- amorphous Si3N4 with F and NH surface densities of 4.3 and 4.3 nm⁻², respectively, reaction Hf(NMe2)4 → Hf(NMe2)3* + NMe2* (opening one of the surface's Si-N bonds; Hf(NMe2)4 = tetrakis(dimethylamido)hafnium), 1.16 nm² periodic slab model: rev-vdW-DF2//r²SCAN+rVV10 (remark: r2SCAN+rVV10 missed its lab check on barriers; crowded by its periodic images; its edge-sharing tetrahedra may be unusually reactive; one patch of a glass that a learned potential made; the saddle may be that of another motion; the slab has a lower form) activation barrier from the adsorbed state 0.39 eV, TS energy relative to separated reactants -0.79 eV
- amorphous In-Zn oxide (In:Zn = 1:1), O atom (of those within 4 Å) whose 1s level changes most at an O vacancy holding one H (charge +1): LAK ΔSCF on r²SCAN geometries (remark: not checked against measurements; a learned potential made the glass; without the cell's charged background, about 0.2 eV higher per unit of positive charge; some sites include a lasting rearrangement of the glass) avg. ΔBE(O 1s) (12 sites, vs. mean O BE of the defect-free film) 0.03 eV, XPS binding-energy shift of O 1s from the oxygen average in the defect-free film (lowest value among 12 sites) -0.46 eV, O 1s core-level binding energy shift relative to the O average in the defect-free film (maximum over 12 sites) 0.31 eV, O 1s XPS binding energy shift from the oxygen average of the defect-free film, mean of the 4 sites coordinated to 2 In and 2 Zn 0.06 eV, O 1s XPS binding energy shift from the oxygen average of the defect-free film, mean of the 4 sites coordinated to 3 In and 1 Zn 0.19 eV
- reaction Ir(CH3C(O)CHC(CH2)O)(acac)2* → Ir(acac)2* + CH3C(O)CHC(CH2)O* on Si-terminated IrSi(011) (axes b < a < c), acac: acetylacetonate: harmonic transition-state theory on r²SCAN+rVV10//rev-vdW-DF2 (remark: the same calculation in rev-vdW-DF2 missed its lab check on barriers; the barrier may be too low, as DFT didn't follow the whole path; DFT didn't follow the whole path) lg(k_fwd/s⁻¹) at 200 °C -0.9, lg(k_fwd/s⁻¹) at 300 °C 1.5, lg(k_fwd/s⁻¹) at 400 °C 3.1, log₁₀(k_−1/s⁻¹), reverse step, per site with θ = 1 for each reacting adsorbate, T = 300 °C -21.4
- bilayer of a-Al2O3 on top of a-InGa3Zn2O8, interstitial H (charge +1; 0.7 Å into the amorphous InGa3Zn2O8 from the interface; nearest its centre are H at 0.0 Å, O at 1.0 Å and O at 2.0 Å) in a stack: PBEsol on HSE06 geometries (remark: atoms' shifts narrowly missed their lab check; one small model of the interface; includes a wider rearrangement of the stack) defect-induced O 1s BE shift in the initial-state approximation (one atom, 1.0 Å from the defect center) 0.62 eV, defect-induced O 1s BE shift in the initial-state approximation (one atom, 2.0 Å from the defect center) 0.56 eV, defect-induced Ga 2p BE shift in the initial-state approximation (one atom, 2.4 Å from the defect center) 0.46 eV, defect-induced Ga 2p BE shift in the initial-state approximation (one atom, 2.5 Å from the defect center) 0.02 eV, defect-induced O 1s BE shift in the initial-state approximation (one atom, 2.7 Å from the defect center) 0.06 eV, defect-induced Al 2p BE shift in the initial-state approximation (one atom, 2.8 Å from the defect center) 0.26 eV
- amorphous In-Ga-Zn-O (In:Ga:Zn = 2:2:1), O atom (bonded to 2 Ga and 1 Zn; 3.33 Å from the defect) at interstitial H (charge +1; as a hydroxyl; nearest metals Ga at 2.3 Å, Zn at 2.5 Å, Zn at 2.9 Å, In at 3.0 Å and In at 3.1 Å): HSE06 on r²SCAN geometries (remark: such values missed their lab check; a learned potential made the glass) NQCC C_Q for ¹⁷O 5.67 MHz
- isolated Pd atom on defective free-standing ML InSe (one V_Se, upper face): RPBE on r²SCAN+rVV10 geometries (remark: the same calculation in r2SCAN+rVV10 missed its lab check) binding energy at the global-minimum site with respect to the free atom, positive if bound 3.87 eV, energy at the top of the pass-through barrier, relative to the atom far from the sheet -1.68 eV
- N2O/CoSi2(111), clean surface, Si-Co-Si trilayer termination, molecularly adsorbed at 0.91 per nm²: r²SCAN+rVV10 (remark: at best metastable, as a reacted form is lower in r2SCAN+rVV10) surface distortion energy 0.16 eV, energy cost of distorting the adsorbate from its free geometry to its adsorbed geometry 3.91 eV, interaction energy of adsorbate and substrate frozen in their adsorbed geometries -5.65 eV, nonlocal dispersion contribution to the adsorption energy -0.23 eV, ZPE change on adsorption 0.01 eV, highest harmonic vibrational frequency of the adsorbate 1402 cm^-1
- amorphous In-Ga-Zn-O (In:Ga:Zn = 1:3:6), Zn atom (with a share of the trapped electrons; neighbours O at 2.00, 2.07 and 2.21 Å; nearest metal Zn at 2.58 Å; 1.59 Å from the defect) at an O vacancy (charge 0; the missing O was bonded to 1 Ga and 3 Zn; nearest metals Zn at 1.4 Å, Zn at 1.6 Å, Zn at 2.0 Å, Ga at 2.5 Å and Zn at 2.9 Å): HSE06 on r²SCAN geometries (remark: such values missed their lab check; a learned potential made the glass) ⁶⁷Zn quadrupolar coupling constant C_Q 22.3 MHz, asymmetry parameter of the nuclear quadrupole interaction 0.50
- gaseous TaCl5(py), name: pentachloro(pyridine)tantalum: ωB97M-V//ωB97X-D3(BJ) energy change on structural relaxation of the cation after vertical ionization -0.90 eV, energy change of the anion on relaxation from the neutral geometry -0.29 eV
- bare Mo(110) surface, Si atom (bonded to 4 Mo of the surface) of reacted SiCl2 (split into Si (on Mo) and 2 × Cl (on Mo)), adsorbed at an areal density of 0.89/nm²: r²SCAN on r²SCAN+rVV10 geometries (remark: other products may be lower) Si Bader charge (ground state) -0.34 e, Si Bader charge (core-hole state, incl. hole charge) -0.81 e, Bader electrons gained by the adsorbate upon core-hole creation (overestimates the charge transfer) 1.46
- hydroxyl-covered monoclinic ZrO2(001) with a bridging OH density of 7.5 × 10¹⁴ cm⁻², surface O atom (bonded to 3 Zr; 1.8 Å below the surface's top heavy atom; one of 4 alike): r²SCAN ΔSCF on r²SCAN+rVV10 geometries (remark: its lab check passed, but had no case like this) vacuum-referenced O 1s core-level binding energy calibrated against one experimental peak 534.93 eV, O 1s binding energy shift relative to the substrate peak -0.09 eV, initial-state contribution to the substrate-referenced oxygen 1s binding-energy shift -0.23 eV, final-state component of the O 1s CLS (referenced to the substrate line) 0.14 eV
- F on O's site in amorphous In-Ga-Zn oxide (In:Ga:Zn = 3:1:1), at an O site originally bonded to Ga at 1.85 Å, Ga at 1.95 Å, In at 2.16 Å: HSE06 (relaxed in HSE06) (remark: a learned potential made the glass; not checked against measurements; one site in one model) trap depth E_c − E_t (+/-) -1.52 eV